DFT results

Q: What does r2SCAN meta-GGA give for the neutral aluminum vacancy (next to 6 Al, 2 Co and 6 Ru) in Al$_2$CoRu [Pmm2, No. 25] (24-site supercell)?
A: The density of states within about 0.4 eV of the Fermi level is 0.708 states/eV per atom.

Task: estimate the r2SCAN meta-GGA result for titanium on the zirconium site (8-fold site) in Pb$_3$Zr$_5$Te [P6$_3$/mcm, No. 193] (1-in-20 replacement).
Answer: density of states within about 0.4 eV of the Fermi level 0.482 states/eV per atom

Task: estimate the mBEEF result for the (001) face of CdFrI$_3$ [C2/m, No. 12] (12.2 Å slab).
Answer: calculated smallest direct gap 3.761 eV

Q: What does DFT (PBEsol) give for lead on the tin site in A15 SnMo$_3$ (1-in-8 replacement)?
A: The substitution energy is 1.54 eV.

Q: What does r2SCAN meta-GGA give for Co$_5$B$_2$Si [Fmmm, No. 69]?
A: The density of states within about 0.4 eV of the Fermi level is 0.496 states/eV per atom, the spin polarisation near the Fermi level is -26.08 % and the largest spin moment on one atom is 1.267 μB.

Task: estimate the r2SCAN meta-GGA result for Al$_2$La$_2$Ge [Cmcm, No. 63].
Answer: lattice constant a 4.164 Å, lattice constant b 27.00 Å, lattice constant c 4.608 Å, density 5.184 g/cm³, mean distance to the nearest neighbour 2.850 Å and shortest distance between two atoms 2.568 Å

Q: What does vdW-DF-cx give for the (110) face of AlCuPtMn [F$\bar{4}$3m, No. 216] (6.4 Å slab)?
A: The density of states within about 0.2 eV of the Fermi level is 0.455 states/eV per atom, the spin polarisation near the Fermi level is -9.54 % and the largest spin moment on one atom is 3.942 μB.

Task: estimate the DFT-LDA result for the (100) face of InNi$_8$ [I4/mmm, No. 139] (7.6 Å slab).
Answer: work function 4.46 eV

Task: estimate the BLYP result for the (100) surface of Co2PdNi [I-4m2] (3.6 Å film) (remark: doubtful: it includes the strain energy of another functional's geometry).
Answer: surface energy 1.48 J/m²

Task: estimate the WC result for the (100) face of AlAu$_3$Pd$_4$ [I4/mmm, No. 139] (6.1 Å slab).
Answer: density of states within about 0.2 eV of the Fermi level 0.453 states/eV per atom

Q: What does r²SCAN+rVV10 give for nickel on the iridium site in Sn$_2$PtIrMg$_4$ [P$\bar{6}$m2, No. 187] (1-in-4 replacement) (remark: doubtful)?
A: The substitution energy is 1.05 eV.

Q: What does r²SCAN+rVV10 give for hafnium on the zirconium site in BiZrSc [I4/mmm, No. 139] (1-in-10 replacement)?
A: The density of states within about 0.4 eV of the Fermi level is 0.901 states/eV per atom.

Q: What does r2SCAN meta-GGA give for the neutral silver vacancy in Ag$_2$AuPd$_5$ [Pbam, No. 55] (32-site supercell)?
A: The density of states within about 0.4 eV of the Fermi level is 0.868 states/eV per atom.

Task: estimate the r2SCAN meta-GGA result for Ni substituting for Au in AuCu5Zn2 [Pbam] (1 in 4).
Answer: substitution energy 0.11 eV

Q: What does DFT (PBEsol) give for Si substituting for Ga in Ba2Mg6Ga3 [P31m] (1 in 9)?
A: The substitution energy is -0.24 eV.

Task: estimate the r2SCAN meta-GGA result for niobium on the silicon site in SiO$_2$ [P6$_3$22, No. 182] (1-in-12 replacement).
Answer: net spin moment of the cell 1 μB

Q: What does HSE06 hybrid DFT give for the (101) face of In$_3$Sc$_2$La [P4/mmm, No. 123] (10.3 Å slab)?
A: The calculated band gap is 0.00 eV.

Task: estimate the MACE-MPA-0 (machine-learned potential) result for Te substituting for I in NbSe2IBr [P-1] (1 in 6) (remark: doubtful: it includes the strain energy of another functional's geometry).
Answer: substitution energy 0.85 eV

Task: estimate the HSE03 result for Au substituting for Ti in anti-CdI2-type Ti2O [P-3m1] (25% Au).
Answer: density of states within about 0.4 eV of the Fermi level 0.473 states/eV per atom

Task: estimate the r²SCAN+SOC result for titanium on the tantalum site (site 2 of 2) in Nb$_4$Ta$_3$C$_7$ [R$\bar{3}$m, No. 166] (11.1% Ti-doped).
Answer: density of states within about 0.4 eV of the Fermi level 0.327 states/eV per atom

Q: What does PBEsol+SOC give for the neutral gallium vacancy in Al$_2$GaInN$_4$ [P$\bar{4}$2c, No. 112] (32-site supercell)?
A: The net spin moment of the cell is 0.999 μB, the largest spin moment on one atom is 0.163 μB and the largest orbital moment on one atom, in size is 0.000 μB.

Q: What does DFT (PBEsol) give for RbCN$_5$O$_2$ [P1, No. 1] (remark: doubtful: it relaxed to a cell whose proportions differ from the given one's by over 8%)?
A: The calculated widest gap near the Fermi level is 2.829 eV and the calculated gap between filled and empty levels is 2.829 eV.

Q: What does r2SCAN meta-GGA give for Al substituting for Mn in BaSrMnO4 [I4mm] (1 in 4)?
A: The calculated widest gap near the Fermi level is 1.135 eV and the calculated gap between filled and empty levels is 0.000 eV.

Task: estimate the DFT (PBEsol) result for the (100) face of CuAg$_2$Mg [I$\bar{4}$m2, No. 119] (5.9 Å slab).
Answer: density of states within about 0.2 eV of the Fermi level 0.376 states/eV per atom

Q: What does HSE06 hybrid DFT give for arsenic on the bismuth site in BiInMg$_2$ [P4/mmm, No. 123] (1-in-8 replacement)?
A: The substitution energy is -0.16 eV.

Task: estimate the r2SCAN meta-GGA result for Y$_3$AsSb$_2$ [Fmmm, No. 69].
Answer: lattice constant a 6.090 Å, lattice constant b 6.092 Å, lattice constant c 18.23 Å, density 5.747 g/cm³, mean distance to the nearest neighbour 2.976 Å and mean distance from As to its 6 nearest neighbours 2.999 Å

Q: What does HSE06 hybrid DFT give for a neutral Ga vacancy in La5Pd2Ga [Fmmm] (32-atom cell, from the pure elements) (remark: doubtful: it includes the strain energy of another functional's geometry)?
A: The defect formation energy is 2.14 eV.

Q: What does r²SCAN+D3(BJ) give for a sheet of PtSSe [R$\bar{3}$m, No. 166] (1L nanosheet) (remark: doubtful)?
A: The electron affinity is 4.11 eV.

Task: estimate the DFT-LDA result for a sheet of CrSeBr [Pmmn, No. 59] (1L nanosheet).
Answer: net moment 1.00 μB per atom

Q: What does r2SCAN meta-GGA give for the (010) surface of Y3C [Immm] (9.9 Å film)?
A: The surface energy is 0.85 J/m².

Task: estimate the r2SCAN meta-GGA result for the neutral carbon vacancy (site 1 of 2) in AlNb$_3$C$_2$N$_2$ [P3m1, No. 156] (32 atoms per supercell, pure elements as reference).
Answer: defect formation energy 0.76 eV

Task: estimate the HSE06 hybrid DFT result for the (010) face of Pt$_2$Y$_3$Si$_3$ [Cmcm, No. 63] (10.3 Å slab).
Answer: calculated band gap 0.00 eV